Relaxed structures from a DFT study of C on Si's site near the interface of nitrided SiO2 on the polar faces of 4H-SiC

They can include metastable forms and reference structures, such as a clean host or a free molecule. Learned potentials proposed many of the starting structures, and made any amorphous part.

A periodic cell (C84H3N13O62Si121, charge -1, net moment 1 μB), relaxed in HSE06:
283
Lattice="11.0972 0 0 -0.4268 11.089 0 -0.4669 -0.38 26.8402" pbc="T T T"
C 7.993 0.637 0.606
C 3.238 7.327 0.749
C 2.037 2.063 0.753
C 10.131 2.881 0.834
C 6.256 6.47 0.769
N 8.111 8.68 0.839
C 1.226 5.057 0.856
N 5.36 9.589 0.929
N 5.033 1.406 0.98
N 7.1 3.606 1.004
N 4.179 4.283 1.009
N 9.195 5.83 0.988
N 2.524 10.327 1.022
Si -0.17 6.44 1.087
C 0.214 8.464 1.233
N 10.633 10.848 1.166
Si 5.017 7.872 1.317
Si 7.106 9.922 1.275
Si 9.722 1.072 1.402
Si 6.713 1.908 1.388
Si 3.772 2.604 1.404
Si 0.76 3.356 1.441
Si 8.784 4.168 1.436
Si 7.981 7.098 1.367
Si 4.189 10.798 1.434
Si 1.662 0.357 1.457
Si 5.829 4.769 1.455
Si 2.925 5.528 1.45
Si 2.063 8.675 1.453
C 10.554 9.544 1.76
C -0.094 6.353 3.203
C 5.016 7.799 3.237
C 10.15 9.351 3.191
C 7.142 10.05 3.233
C 1.628 0.428 3.33
C 9.694 1.167 3.278
C 6.737 1.883 3.282
C 3.734 2.621 3.299
C 0.759 3.364 3.308
C 8.851 4.119 3.308
C 5.871 4.851 3.326
C 2.895 5.593 3.317
C 7.994 7.077 3.28
C 2.061 8.556 3.327
C 4.178 10.775 3.321
Si 9.724 7.562 3.824
Si 6.313 0.168 3.918
Si 0.319 1.649 3.919
Si 8.426 2.4 3.914
Si 5.452 3.12 3.92
Si 2.467 3.863 3.925
Si 10.571 4.643 3.869
Si 7.582 5.365 3.919
Si 4.6 6.09 3.918
Si 1.587 6.821 3.887
Si 6.733 8.318 3.869
Si 3.768 9.042 3.927
Si 8.827 10.535 3.876
Si 3.333 0.911 3.951
Si 0.793 9.795 3.95
C 6.302 0.172 5.82
C 3.317 0.907 5.836
C 0.318 1.643 5.807
C 8.433 2.387 5.807
C 5.453 3.123 5.812
C 2.466 3.864 5.813
C 10.569 4.616 5.781
C 7.576 5.355 5.81
C 4.598 6.093 5.811
C 1.604 6.824 5.798
C 9.713 7.584 5.755
C 6.715 8.309 5.789
C 3.745 9.038 5.824
C 0.748 9.774 5.821
C 8.857 10.509 5.779
Si 1.602 0.413 6.423
Si 9.706 1.142 6.405
Si 6.729 1.893 6.432
Si 3.749 2.638 6.428
Si 0.748 3.381 6.404
Si 8.858 4.124 6.398
Si 5.874 4.856 6.424
Si 2.891 5.597 6.412
Si -0.113 6.346 6.388
Si 8.006 7.083 6.4
Si 5.023 7.809 6.434
Si 2.034 8.537 6.433
Si 10.131 9.284 6.416
Si 7.148 10.022 6.419
Si 4.17 10.762 6.444
C 1.6 0.396 8.3
C 9.705 1.132 8.286
C 6.724 1.893 8.324
C 3.75 2.637 8.307
C 0.749 3.371 8.294
C 8.847 4.121 8.28
C 5.866 4.851 8.319
C 2.894 5.593 8.299
C -0.119 6.343 8.279
C 8.004 7.074 8.309
C 5.013 7.803 8.328
C 2.024 8.539 8.334
C 10.135 9.287 8.314
C 7.144 10.021 8.317
C 4.159 10.757 8.338
Si -0.103 -0.078 8.938
Si 8.002 0.656 8.94
Si 5.014 1.398 8.95
Si 2.05 2.113 8.89
Si 10.107 2.868 8.864
Si 7.151 3.624 8.936
Si 1.177 5.129 8.882
Si 9.286 5.835 8.925
Si 6.295 6.574 8.944
Si 0.307 8.049 8.949
Si 8.429 8.797 8.94
Si 4.161 4.36 8.95
Si 3.306 7.306 8.96
Si 5.438 9.52 8.956
Si 2.446 10.264 8.962
C 10.097 2.86 10.715
C 1.177 5.135 10.747
C -0.098 -0.072 10.844
C 8.001 0.658 10.838
C 5.005 1.392 10.844
C 2.057 2.095 10.752
C 7.152 3.623 10.834
C 9.286 5.826 10.832
C 6.291 6.569 10.843
C 8.428 8.803 10.836
C 4.16 4.356 10.861
C 3.293 7.295 10.868
C 0.292 8.043 10.861
C 5.427 9.507 10.857
C 2.435 10.254 10.873
Si 0.743 3.362 11.139
Si 9.721 1.169 11.436
Si 6.714 1.898 11.441
Si 8.879 4.088 11.435
Si 8.005 7.071 11.431
Si 1.601 0.421 11.501
Si 3.716 2.626 11.461
Si 5.878 4.846 11.478
Si 2.855 5.566 11.486
Si -0.109 6.301 11.483
Si 5 7.773 11.496
Si 1.997 8.519 11.486
Si 10.13 9.305 11.473
Si 7.133 10.023 11.454
Si 4.152 10.75 11.463
C 0.742 3.352 12.864
C 9.737 1.194 13.337
C 6.694 1.905 13.312
C 8.009 7.079 13.296
C 7.12 10.029 13.341
C 3.695 2.633 13.37
C 8.913 4.069 13.356
C 5.913 4.849 13.396
C 2.83 5.522 13.423
C -0.12 6.273 13.437
C 4.978 7.738 13.422
C 1.976 8.505 13.372
C 10.121 9.335 13.383
C 4.145 10.731 13.353
C 1.599 0.439 13.491
Si 6.264 0.18 13.94
Si 0.368 1.863 13.887
Si 8.416 2.377 13.928
Si 2.218 3.757 13.879
Si -0.364 4.404 13.891
Si 7.673 5.351 13.915
Si 9.687 7.603 13.947
Si 3.692 9.001 13.929
Si 8.812 10.576 13.942
Si 3.341 0.907 14
Si 5.428 3.142 13.987
Si 6.711 8.282 13.966
Si 4.555 5.974 14.056
Si 1.574 6.753 14.076
Si 0.726 9.764 14.064
C 0.744 3.322 15.177
H 6.732 8.276 15.447
O 7.964 5.476 15.527
O 3.64 0.978 15.625
O 8.392 2.205 15.568
O 3.491 8.955 15.553
O 8.557 10.759 15.577
N 6.305 0.423 15.683
N 5.37 3.104 15.747
O 4.527 5.664 15.693
N 9.514 7.797 15.658
N 0.742 9.445 15.81
N 1.635 6.814 15.854
Si 7.924 0.767 16.19
Si 5.057 1.469 16.286
H 0.729 3.293 16.265
Si 2.132 8.454 16.282
Si 8.996 6.343 16.416
Si 5.002 4.485 16.727
O 10.363 5.462 16.679
Si -0.611 8.79 16.687
Si 0.612 6.272 17.164
O 6.136 5.162 17.668
O 8.225 6.79 17.732
O 0.029 7.693 17.712
O 7.907 0.86 17.77
O 2.574 8.45 17.812
O 9.783 9.705 17.816
O 4.903 1.507 17.902
O 3.936 3.916 17.855
Si 6.887 6.321 18.493
O 1.152 5.653 18.583
O 5.955 7.633 18.676
O 0.289 0.647 18.838
Si 4.005 2.566 18.769
O 2.522 1.967 18.985
Si 10.017 10.466 19.217
Si 7.617 0.351 19.267
O 6.034 10.296 19.299
Si 2.459 8.84 19.359
O 2.075 10.408 19.414
Si 1.721 0.727 19.597
Si 5.535 8.797 19.722
O 9 -0.271 19.771
O 7.458 5.713 19.861
Si 0.681 6.344 20.017
O 3.946 8.742 19.968
O 7.403 1.684 20.145
O 10.143 6.152 20.123
O 1.42 7.813 20.073
O 4.631 2.746 20.236
O -0.381 9.803 20.555
Si 8.795 5.448 20.733
O 8.928 3.822 20.875
O 6.225 8.392 21.112
O 1.392 0.853 21.189
Si 7.911 2.646 21.36
O 1.218 5.624 21.362
Si 5.132 2.564 21.764
Si 0.184 10.657 21.841
O 6.546 3.342 21.901
O 7.59 10.339 22.149
O 5.465 1.036 22.195
O 8.468 6.085 22.16
O 8.607 1.754 22.518
Si 6.584 9.131 22.488
O 10.491 0.005 22.776
O 3.985 3.059 22.764
O 1.228 9.888 22.806
Si 8.931 0.244 23.023
Si 1.229 5.687 22.978
O 5.271 9.737 23.19
O 7.28 8.075 23.44
Si 5.266 0.155 23.542
O 1.81 4.278 23.473
Si 7.645 6.516 23.462
O 2.194 6.856 23.517
O 6.303 5.633 23.649
O -0.212 5.924 23.638
O 3.698 0.172 23.829
Si 3.147 3.595 24.028
Si 2.022 10.314 24.162
O 8.575 -0.132 24.57
O 4.502 7.246 24.622
O 8.569 6.371 24.74
O 6.104 0.689 24.832
O 4.121 4.629 24.786
Si 5.223 5.81 24.831
Si 2.922 7.47 24.811
O 2.554 9.015 24.915
Si 10.011 5.752 25.001
O 2.595 2.478 25.054
O 1.538 0.06 25.183
O -0.093 1.958 25.267
O 9.823 4.179 25.252
O 8.218 2.172 25.395
Si 7.568 0.686 25.569
Si 1.417 1.58 25.725
Si 9.68 2.711 25.84
O 6.019 5.846 26.216
O 2.505 6.732 26.19
O -0.449 6.472 26.265
H 0.885 4.608 26.612

A periodic cell (C84H3N13O62Si121, charge -2), relaxed in HSE06:
283
Lattice="11.0972 0 0 -0.4268 11.089 0 -0.4669 -0.38 26.8402" pbc="T T T"
C 7.997 0.639 0.614
C 3.246 7.337 0.742
C 2.047 2.086 0.763
C 10.135 2.891 0.84
C 6.245 6.467 0.775
N 8.045 8.666 0.819
C 1.23 5.075 0.878
N 5.344 9.602 0.932
N 5.039 1.42 0.986
N 7.108 3.613 1.008
N 4.182 4.29 1.014
N 9.199 5.846 0.996
N 2.53 10.367 1.019
Si -0.149 6.494 1.129
C 0.23 8.485 1.18
N -0.427 10.911 1.179
Si 5.014 7.881 1.317
Si 7.09 9.924 1.275
Si 9.759 1.057 1.399
Si 6.72 1.913 1.391
Si 3.775 2.614 1.408
Si 0.764 3.373 1.447
Si 8.796 4.184 1.441
Si 7.972 7.098 1.364
Si 2.024 8.699 1.372
Si 4.177 10.812 1.439
Si 1.653 0.378 1.472
Si 5.83 4.77 1.456
Si 2.928 5.543 1.452
C 10.6 9.514 1.737
C -0.101 6.338 3.233
C 5.013 7.803 3.239
C 10.128 9.344 3.18
C 7.128 10.055 3.235
C 1.633 0.429 3.348
C 9.69 1.165 3.282
C 6.737 1.886 3.288
C 3.734 2.624 3.308
C 0.757 3.364 3.318
C 8.851 4.12 3.317
C 5.871 4.854 3.33
C 2.895 5.596 3.321
C 7.989 7.077 3.284
C 2.061 8.557 3.29
C 4.176 10.781 3.329
Si 9.723 7.57 3.816
Si 6.308 0.169 3.916
Si 0.318 1.642 3.916
Si 8.429 2.398 3.911
Si 5.451 3.122 3.919
Si 2.464 3.866 3.924
Si 10.571 4.645 3.88
Si 7.582 5.368 3.917
Si 4.598 6.095 3.914
Si 1.581 6.833 3.873
Si 6.729 8.321 3.862
Si 3.751 9.043 3.91
Si 0.769 9.776 3.916
Si 8.823 10.522 3.86
Si 3.329 0.911 3.954
C 6.301 0.174 5.824
C 3.318 0.91 5.844
C 0.317 1.643 5.812
C 8.431 2.387 5.811
C 5.452 3.126 5.816
C 2.464 3.866 5.817
C 10.567 4.611 5.795
C 7.576 5.356 5.814
C 4.597 6.095 5.812
C 1.604 6.827 5.796
C 9.709 7.585 5.758
C 6.713 8.311 5.79
C 3.743 9.04 5.821
C 0.749 9.772 5.812
C 8.855 10.509 5.778
Si 1.601 0.407 6.412
Si 9.704 1.14 6.398
Si 6.728 1.894 6.428
Si 3.747 2.639 6.425
Si 0.746 3.378 6.403
Si 8.857 4.123 6.397
Si 5.873 4.859 6.42
Si 2.888 5.601 6.405
Si -0.114 6.347 6.377
Si 8.006 7.086 6.394
Si 5.02 7.814 6.426
Si 2.031 8.541 6.422
Si 10.134 9.286 6.404
Si 7.149 10.024 6.412
Si 4.169 10.762 6.437
C 1.599 0.395 8.299
C 9.703 1.132 8.287
C 6.722 1.894 8.326
C 3.749 2.638 8.31
C 0.749 3.37 8.299
C 8.845 4.121 8.284
C 5.865 4.852 8.321
C 2.892 5.595 8.299
C -0.12 6.343 8.279
C 8.002 7.075 8.31
C 5.011 7.804 8.327
C 2.023 8.54 8.333
C 10.134 9.288 8.313
C 7.143 10.021 8.318
C 4.158 10.757 8.339
Si -0.104 -0.078 8.931
Si 8.001 0.656 8.935
Si 5.013 1.398 8.945
Si 2.048 2.111 8.886
Si 10.106 2.868 8.86
Si 7.149 3.625 8.933
Si 4.159 4.362 8.945
Si 1.175 5.13 8.877
Si 9.286 5.836 8.919
Si 6.293 6.576 8.938
Si 0.306 8.05 8.942
Si 8.429 8.798 8.934
Si 3.304 7.308 8.954
Si 5.437 9.521 8.951
Si 2.444 10.263 8.956
C 10.095 2.86 10.716
C 1.176 5.136 10.747
C -0.099 -0.071 10.844
C 7.999 0.658 10.838
C 5.004 1.392 10.845
C 2.057 2.094 10.752
C 7.15 3.624 10.836
C 9.284 5.826 10.832
C 6.289 6.569 10.844
C 8.427 8.804 10.836
C 4.158 4.356 10.861
C 3.292 7.296 10.868
C 0.291 8.043 10.861
C 5.426 9.507 10.857
C 2.434 10.254 10.873
Si 0.742 3.362 11.133
Si 9.719 1.169 11.431
Si 6.712 1.898 11.437
Si 8.878 4.089 11.43
Si 8.003 7.072 11.427
Si 7.132 10.023 11.449
Si 1.599 0.42 11.496
Si 3.714 2.626 11.456
Si 5.876 4.847 11.474
Si 2.854 5.567 11.481
Si -0.11 6.302 11.477
Si 4.998 7.773 11.491
Si 1.995 8.519 11.481
Si 10.129 9.305 11.468
Si 4.151 10.749 11.458
C 0.741 3.352 12.861
C 9.736 1.194 13.336
C 6.693 1.904 13.311
C 8.007 7.079 13.295
C 7.119 10.029 13.339
C 3.693 2.633 13.37
C 8.912 4.07 13.356
C 5.912 4.849 13.396
C 2.829 5.523 13.422
C -0.121 6.273 13.436
C 4.976 7.738 13.421
C 1.974 8.505 13.372
C 10.12 9.335 13.383
C 4.144 10.73 13.352
C 1.597 0.439 13.491
Si 6.263 0.179 13.936
Si 0.367 1.863 13.884
Si 8.414 2.377 13.924
Si 2.217 3.757 13.875
Si -0.366 4.404 13.887
Si 7.672 5.352 13.912
Si 9.686 7.603 13.943
Si 3.691 9 13.927
Si 8.811 10.576 13.939
Si 3.339 0.907 13.996
Si 5.426 3.142 13.983
Si 6.709 8.283 13.963
Si 4.553 5.974 14.052
Si 1.571 6.752 14.072
Si 0.725 9.764 14.06
C 0.743 3.323 15.174
H 6.728 8.278 15.443
O 7.963 5.476 15.526
O 3.638 0.977 15.623
O 8.39 2.204 15.567
O 3.49 8.953 15.552
O 8.556 10.758 15.575
N 6.303 0.422 15.681
N 5.369 3.103 15.746
O 4.524 5.663 15.693
N 9.514 7.798 15.657
N 0.742 9.445 15.809
N 1.632 6.812 15.854
Si 7.922 0.766 16.186
Si 5.055 1.468 16.282
H 0.727 3.294 16.262
Si 2.131 8.452 16.279
Si 8.994 6.345 16.413
Si 4.999 4.483 16.724
O 10.359 5.463 16.682
Si -0.611 8.79 16.685
Si 0.609 6.271 17.164
O 6.132 5.162 17.666
O 8.219 6.794 17.728
O 0.027 7.693 17.712
O 7.905 0.859 17.767
O 2.572 8.446 17.81
O 9.787 9.705 17.817
O 4.901 1.504 17.898
O 3.934 3.913 17.854
Si 6.884 6.321 18.491
O 1.149 5.652 18.582
O 5.95 7.631 18.674
O 0.284 0.65 18.839
Si 4.004 2.562 18.766
O 2.52 1.963 18.977
Si 10.017 10.466 19.22
Si 7.614 0.351 19.265
O 6.029 10.296 19.293
Si 2.455 8.837 19.357
O 2.069 10.406 19.405
Si 1.718 0.725 19.596
Si 5.533 8.797 19.722
O 8.996 -0.277 19.765
O 7.457 5.71 19.855
Si 0.676 6.34 20.02
O 3.942 8.742 19.965
O 7.403 1.685 20.14
O 10.138 6.149 20.117
O 1.416 7.81 20.069
O 4.629 2.737 20.232
O -0.38 9.807 20.558
Si 8.791 5.447 20.736
O 8.922 3.82 20.875
O 6.225 8.394 21.108
O 1.393 0.853 21.187
Si 7.905 2.644 21.361
O 1.21 5.619 21.361
Si 5.125 2.56 21.765
Si 0.183 10.661 21.849
O 6.538 3.344 21.891
O 7.593 10.335 22.141
O 5.468 1.035 22.197
O 8.463 6.092 22.155
O 8.596 1.75 22.517
Si 6.585 9.13 22.489
O 10.484 0.016 22.77
O 3.971 3.053 22.752
O 1.226 9.894 22.811
Si 8.922 0.242 23.03
Si 1.215 5.684 22.984
O 5.27 9.739 23.181
O 7.277 8.072 23.435
Si 5.267 0.154 23.549
O 1.811 4.279 23.468
Si 7.648 6.514 23.47
O 2.171 6.865 23.508
O -0.228 5.906 23.631
O 6.313 5.621 23.651
O 3.698 0.17 23.822
Si 3.144 3.591 24.028
Si 2.021 10.316 24.174
O 8.564 -0.147 24.566
O 4.499 7.237 24.557
O 8.575 6.382 24.742
O 6.108 0.685 24.832
O 4.131 4.618 24.77
Si 5.221 5.81 24.825
Si 2.925 7.465 24.799
O 2.562 9.012 24.909
O 2.596 2.473 25.048
Si 10.008 5.742 25.015
O 1.54 0.068 25.183
O 9.793 4.166 25.226
O -0.086 1.967 25.272
O 8.227 2.154 25.393
Si 7.57 0.675 25.587
Si 1.419 1.584 25.744
Si 9.681 2.71 25.851
O 5.998 5.864 26.213
O 2.551 6.71 26.173
O -0.435 6.442 26.265
H 0.879 4.632 26.632

A periodic cell (C84H3N13O62Si121, charge -2), relaxed in HSE06:
283
Lattice="11.0972 0 0 -0.4268 11.089 0 -0.4669 -0.38 26.8402" pbc="T T T"
C 7.981 0.664 0.603
C 2.097 2.128 0.759
C 10.099 2.999 0.819
C 6.259 6.482 0.788
C 3.253 7.346 0.77
N 0 0.207 0.91
C 1.254 5.051 0.857
N 8.078 8.684 0.856
N 5.348 9.606 0.933
N 5.026 1.415 0.984
N 7.096 3.621 1.01
N 4.197 4.31 1.022
N 9.19 5.856 0.982
Si -0.157 6.365 1.024
N 2.481 10.336 1.024
Si 9.787 1.149 1.319
Si 5.028 7.89 1.327
C 0.253 8.28 1.256
Si 7.106 9.951 1.272
Si 1.571 0.424 1.406
Si 6.712 1.91 1.377
Si 3.781 2.629 1.401
Si 0.763 3.356 1.43
Si 8.782 4.197 1.434
Si 7.982 7.112 1.379
Si 4.151 10.806 1.425
Si 5.837 4.781 1.465
Si 2.94 5.541 1.458
Si 2.065 8.685 1.469
C 10.572 8.977 1.974
C -0.093 6.309 3.239
C 5.022 7.798 3.25
C 7.135 10.047 3.234
C 1.615 0.412 3.325
C 9.692 1.166 3.251
C 6.733 1.882 3.281
C 3.735 2.62 3.306
C 0.758 3.349 3.308
C 8.846 4.117 3.318
C 5.87 4.849 3.34
C 2.897 5.59 3.328
C 7.997 7.064 3.304
C 2.074 8.547 3.343
C 10.157 9.274 3.273
C 4.171 10.773 3.322
Si 8.827 10.534 3.829
Si 6.308 0.168 3.909
Si 3.315 0.903 3.936
Si 0.311 1.627 3.898
Si 8.43 2.386 3.899
Si 5.45 3.113 3.92
Si 2.463 3.853 3.921
Si 10.574 4.617 3.879
Si 7.577 5.352 3.931
Si 4.6 6.088 3.923
Si 1.582 6.808 3.895
Si 9.721 7.474 3.897
Si 6.738 8.314 3.872
Si 3.772 9.041 3.932
Si 0.814 9.785 3.956
C 6.302 0.164 5.82
C 3.316 0.9 5.836
C 0.319 1.632 5.805
C 8.432 2.375 5.807
C 5.453 3.115 5.818
C 2.464 3.856 5.818
C 10.569 4.594 5.799
C 7.575 5.343 5.825
C 4.599 6.086 5.821
C 1.605 6.814 5.813
C 9.712 7.554 5.801
C 6.719 8.3 5.799
C 3.75 9.032 5.834
C 0.755 9.763 5.831
C 8.864 10.495 5.759
Si 1.603 0.405 6.418
Si 9.709 1.129 6.39
Si 6.731 1.885 6.427
Si 3.748 2.628 6.423
Si 0.748 3.362 6.403
Si 8.858 4.107 6.4
Si 5.873 4.846 6.427
Si 2.891 5.587 6.414
Si -0.106 6.32 6.402
Si 8 7.068 6.416
Si 5.025 7.803 6.436
Si 2.038 8.528 6.436
Si 10.135 9.274 6.412
Si 7.155 10.017 6.407
Si 4.171 10.758 6.439
C 1.602 0.387 8.303
C 9.705 1.121 8.283
C 6.725 1.884 8.327
C 3.751 2.628 8.31
C 0.752 3.359 8.302
C 8.847 4.109 8.288
C 5.866 4.842 8.327
C 2.895 5.583 8.306
C -0.116 6.328 8.295
C 8.002 7.063 8.324
C 5.014 7.794 8.335
C 2.026 8.53 8.342
C 10.135 9.278 8.317
C 7.147 10.013 8.316
C 4.16 10.75 8.341
Si -0.102 -0.086 8.934
Si 8.004 0.648 8.935
Si 5.015 1.39 8.947
Si 2.051 2.102 8.89
Si 10.109 2.856 8.862
Si 7.151 3.614 8.936
Si 1.18 5.116 8.887
Si 9.287 5.823 8.929
Si 6.293 6.564 8.948
Si 0.309 8.039 8.949
Si 8.43 8.79 8.94
Si 4.161 4.35 8.95
Si 3.307 7.297 8.961
Si 5.441 9.514 8.952
Si 2.447 10.255 8.96
C 10.098 2.851 10.718
C -0.097 -0.079 10.846
C 8.002 0.65 10.839
C 5.006 1.385 10.847
C 2.059 2.086 10.756
C 7.153 3.615 10.838
C 1.179 5.126 10.754
C 9.286 5.817 10.839
C 6.29 6.561 10.85
C 8.428 8.796 10.839
C 4.16 4.347 10.866
C 3.294 7.287 10.873
C 0.292 8.035 10.866
C 5.428 9.5 10.859
C 2.436 10.246 10.876
Si 0.744 3.353 11.138
Si 9.721 1.161 11.434
Si 6.714 1.89 11.439
Si 8.88 4.08 11.433
Si 8.005 7.064 11.431
Si 1.602 0.413 11.499
Si 3.717 2.618 11.461
Si 5.878 4.838 11.478
Si 2.856 5.558 11.487
Si -0.108 6.293 11.482
Si 5 7.766 11.495
Si 1.997 8.512 11.485
Si 10.13 9.298 11.471
Si 7.133 10.016 11.453
Si 4.153 10.743 11.461
C 0.742 3.344 12.865
C 9.737 1.187 13.338
C 6.694 1.898 13.312
C 8.009 7.073 13.298
C 7.119 10.023 13.342
C 3.695 2.626 13.373
C 8.914 4.063 13.357
C 5.914 4.843 13.399
C 2.83 5.516 13.426
C -0.119 6.266 13.44
C 4.978 7.733 13.423
C 1.976 8.499 13.374
C 10.121 9.33 13.384
C 4.145 10.725 13.354
C 1.599 0.433 13.492
Si 6.263 0.174 13.94
Si 0.368 1.856 13.888
Si 8.416 2.372 13.925
Si 2.219 3.751 13.879
Si -0.364 4.397 13.891
Si 7.674 5.345 13.914
Si 9.688 7.598 13.944
Si 3.692 8.995 13.928
Si 8.811 10.57 13.942
Si 3.341 0.901 14
Si 5.428 3.136 13.986
Si 6.71 8.277 13.966
Si 4.555 5.969 14.053
Si 1.574 6.747 14.076
Si 0.725 9.759 14.061
C 0.744 3.316 15.179
H 6.73 8.272 15.447
O 7.968 5.469 15.527
O 3.639 0.973 15.626
O 8.391 2.202 15.566
O 3.491 8.952 15.553
O 8.554 10.756 15.578
N 6.302 0.42 15.685
N 5.37 3.101 15.748
O 4.526 5.663 15.692
N 9.517 7.795 15.655
N 0.741 9.444 15.808
N 1.633 6.812 15.856
Si 7.921 0.767 16.188
Si 5.054 1.467 16.287
H 0.729 3.288 16.266
Si 2.13 8.453 16.279
Si 8.997 6.342 16.413
Si 5 4.484 16.724
O 10.362 5.461 16.684
Si -0.612 8.789 16.685
Si 0.611 6.273 17.166
O 6.133 5.163 17.663
O 8.22 6.8 17.721
O 0.025 7.694 17.711
O 7.903 0.871 17.767
O 3.929 3.919 17.847
O 2.567 8.456 17.809
O 9.783 9.707 17.811
O 4.896 1.51 17.902
Si 6.885 6.326 18.484
O 1.154 5.658 18.584
O 5.95 7.637 18.66
O 0.285 0.653 18.826
Si 3.999 2.573 18.767
O 2.515 1.974 18.981
Si 10.014 10.472 19.212
Si 7.613 0.364 19.266
O 6.03 10.306 19.285
Si 2.454 8.851 19.356
O 2.071 10.419 19.407
Si 1.712 0.735 19.595
Si 5.533 8.805 19.707
O 8.996 -0.265 19.758
O 7.464 5.713 19.843
Si 0.687 6.35 20.021
O 3.943 8.752 19.954
O 7.405 1.701 20.137
O 10.15 6.156 20.135
O 1.414 7.825 20.066
O 4.625 2.764 20.229
O -0.385 9.813 20.549
Si 8.791 5.461 20.738
O 8.928 3.836 20.884
O 6.223 8.397 21.091
O 1.375 0.864 21.182
Si 7.905 2.66 21.361
O 1.255 5.633 21.35
Si 5.125 2.593 21.762
Si 0.167 10.67 21.844
O 6.541 3.371 21.882
O 8.43 6.121 22.142
O 7.567 10.358 22.115
O 5.461 1.067 22.188
O 8.587 1.762 22.516
Si 6.559 9.156 22.466
O 10.462 0.017 22.759
O 3.982 3.1 22.753
O 1.209 9.904 22.806
Si 8.901 0.248 23.022
Si 1.226 5.697 22.972
O 5.235 9.759 23.141
O 7.239 8.105 23.429
Si 5.249 0.176 23.53
O 1.811 4.298 23.477
Si 7.624 6.553 23.458
O 2.156 6.881 23.538
O -0.246 5.907 23.558
O 6.298 5.651 23.662
O 3.678 0.197 23.792
Si 3.147 3.611 24.036
Si 2.005 10.347 24.163
O 8.531 -0.162 24.547
O 4.485 7.26 24.603
O 8.579 6.452 24.712
O 6.089 0.687 24.819
O 4.12 4.646 24.791
Si 5.214 5.832 24.844
Si 2.909 7.497 24.822
Si 9.981 5.728 24.93
O 2.556 9.047 24.902
O 2.61 2.484 25.043
O 9.69 4.168 25.112
O 1.526 0.104 25.164
O -0.068 2.056 25.275
O 8.223 2.137 25.378
Si 7.554 0.668 25.579
Si 1.418 1.613 25.752
Si 9.659 2.742 25.828
O 6.01 5.878 26.226
O -0.427 6.364 26.197
O 2.511 6.768 26.205
H 0.928 4.584 26.615
